Simulation summary

| Formula | Case | Theory | Remark | Result |
|---|---|---|---|---|
| gas-phase reaction SiBr3I → SiBr2I + Br | - | RPBE//PBE0-D3(BJ) | not checked against measurements | molar reaction enthalpy at 298 K 308.6 kJ/mol |
| gas-phase reaction Al(CH3CH(CH2)CH3)Cl2 → Al(CH3CH(CH2)CH3)Cl + Cl | - | r²SCAN+rVV10//PBE0-D3(BJ) | not checked against measurements | molar reaction enthalpy at 298 K 488.9 kJ/mol |
| gas-phase reaction Al(OEt)3 → Al(OH)(OEt)2 + C2H4 | - | r²SCAN-D4//PBE0-D3(BJ) | not checked against measurements | enthalpy change of the reaction at 298 K 57.3 kJ/mol |
| the gas-phase reaction Al(N(CH3)2)Br2 → Al(N(CH3)2)Br + Br | - | CCSD(T)//PBE0-D3(BJ) | not checked against measurements | molar reaction enthalpy at 298 K 424.7 kJ/mol |
| the gas-phase silylation MoO2Cl2 + Si2H6 → MoO2(SiH3)Cl + SiH3Cl | - | CCSD(T)//ωB97X-D3(BJ) | not checked against measurements; a species has a lower, rearranged form | ΔH of reaction at 298 K 20.7 kJ/mol |
| gas-phase reaction Hf(MeCp)(OiPr)3 → Hf(MeCp)(OH)(OiPr)2 + propene | - | r²SCAN-D4//PBE0-D3(BJ) | not checked against measurements | enthalpy change of the reaction at 298 K 73.8 kJ/mol |
| gas-phase oxidative addition Ir(EtCp) + NH3 → IrH(EtCp)(NH2) | - | r²SCAN-D4//ωB97X-D3(BJ) | the same calculation in ωB97M-V missed its lab check on transition metals' reaction enthalpies; strong spin-orbit coupling is left out | ΔH of reaction at 298 K -306.1 kJ/mol |
| homogeneous gas-phase protolytic reaction between NbCl$_{5}$ and HI producing NbCl$_{4}$I and HCl | - | PBE0-D3(BJ)//ωB97X-D3(BJ) | the same calculation in ωB97M-V missed its lab check on transition metals' reaction enthalpies | ΔH of reaction at 298 K 3.5 kJ/mol |
| gas-phase reaction Hf(NMe2)3(NiPr2) → Hf(NHiPr)(NMe2)3 + propene | - | ωB97M(2)//PBE0-D3(BJ) | not checked against measurements | enthalpy change of the reaction at 298 K 76.7 kJ/mol |
| gas-phase reaction AlMe2(nBu) → AlHMe2 + C4H8 | C4H8: 1-butene | ωB97M-V//PBE0-D3(BJ) | not checked against measurements | enthalpy change of the reaction at 298 K 118.5 kJ/mol; ΔG$_{rxn}$ at 298 K and 1 bar 67 kJ/mol; ΔG$_{rxn}$ at 500 K and 1 bar 31 kJ/mol; ΔG$_{rxn}$ at 700 K and 1 bar -5 kJ/mol |
| the gas-phase ligand exchange TiCl4 + Si2H6 → TiHCl3 + SiH3SiH2Cl | - | PW6B95-D3(BJ)//ωB97X-D3(BJ) | not checked against measurements | ΔH of reaction at 298 K 88.0 kJ/mol |
| gas-phase reaction CrCp2 + NH3 → CrCp(NH2) + CpH | - | ωB97M-V//PBE0-D3(BJ) | not checked against measurements; unsure, as CCSD(T) disagrees; a ground state's spin is unsure | enthalpy change of the reaction at 298 K 120.3 kJ/mol; ΔG$_{rxn}$ at 298 K and 1 bar 108 kJ/mol; ΔG$_{rxn}$ at 500 K and 1 bar 99 kJ/mol; ΔG$_{rxn}$ at 700 K and 1 bar 90 kJ/mol |